Computed values

compound & case & functional & zero-point correction to the reaction energy (from the separated reactants to the product) [eV] \\
\hline
Si(100)-(2×1), with one H on each dimer atom & etch step (*Si)2Si(OH)2 + H2O2(g) → (*Si)Si(OH)3 + *Si(OH) (H2O2 breaking the Si-Si back bond; once the site has reacted with 1 H2O), 1.18 nm² cell & r2SCAN+rVV10 & 0.09 \\